At the r²SCAN level, BaPd2Sn (space group P63/mmc) shows a volume of 26 Å³/atom.
At the r2SCAN+D4 level, AcTe3 (space group Cmcm) shows a volume of 34 Å³/atom.
At the r²SCAN level, InSbO4 (space group P2/c) shows a volume of 12 Å³/atom.
According to r²SCAN, Mn$_{4}$Al$_{5}$Sn (space group P4/nmm, #129) has a volume of 16 Å³/atom.
At the r²SCAN level, Na$_{3}$GaSiO$_{5}$ (space group Pna2$_{1}$, #33) shows a volume of 13 Å³/atom.
According to r²SCAN, Bi$_{3}$GeVMoO$_{12}$ (space group Cc, #9) has a volume of 13 Å³/atom.
According to r²SCAN, Mn$_{4}$BBi$_{2}$ (space group I4/mcm, #140) has a volume of 17 Å³/atom.
According to r²SCAN, NbGaGe (space group Fdd2, #43) has a volume of 16 Å³/atom.
At the r²SCAN level, CeTh$_{3}$O$_{8}$ (space group Pmmm, #47) shows a volume of 14 Å³/atom.
At the r²SCAN level, Y10HfN12 (space group I4/mmm) shows a volume of 15 Å³/atom.
According to r²SCAN, BaCu$_{9}$Al$_{4}$ (space group Ima2, #46) has a volume of 15 Å³/atom.
At the r2SCAN+U level, CoVO4 (space group Cmcm) shows a volume of 11 Å³/atom.